DFT results

When Fe diffusing along the Σ7 (321) grain boundary with symmetric tilt about [-111] in face-centred cubic Al is calculated with PBEsol (remark: the same calculation in r2SCAN missed its lab check; metastable, as the host can rebuild around the defect), the segregation energy from its most stable site in bulk Al (negative if bound) is -1.00 eV.